Calculated properties

Calculations on BaAgCdCl6 in C2 with r2SCAN+rVV10 shifted to the HSE06 gap yield a n(0) of 1.90, an ε_inf of 3.59, a refractive index at 589 nm of 1.93, a double refraction at long wavelengths of 0.230, a 589 nm birefringence of 0.376 and a photon energy hν at the 1 per micron onset of direct absorption of 1.70 eV. With r²SCAN, we obtain for Ca3BN3 in P4/mmm a B 2p orbital occupancy per atom of 1.5, a DOS-weighted average of E − E_VBM over occupied B 2p states of -5.21 eV, a N 2p orbital occupancy per atom of 4.6 and a DOS-weighted average of E − E_VBM over occupied N 2p states of -3.19 eV. With r²SCAN, we obtain for Hf2BiAs in R3m a plasma energy of 1.15 eV, a root mean square (RMS) electron velocity on the Fermi surface of 4.06 ×10⁵ m/s, a bulk resistivity × electron mean free path of 161 ×10⁻¹⁶ Ω m², a minimum plasma energy ħω_p of 0.80 eV, a largest intraband plasma frequency of 1.29 eV and a ρ_0λ along the best axis of 132 ×10⁻¹⁶ Ω m². With r²SCAN, we obtain for BaCa3Rh in Pmma a plasma energy of 2.08 eV, a root mean square (RMS) electron velocity on the Fermi surface of 3.52 ×10⁵ m/s, a bulk resistivity × electron mean free path of 43.4 ×10⁻¹⁶ Ω m², a minimum plasma energy ħω_p of 1.61 eV, a largest intraband plasma frequency of 2.70 eV and a ρ_0λ along the best axis of 27.1 ×10⁻¹⁶ Ω m².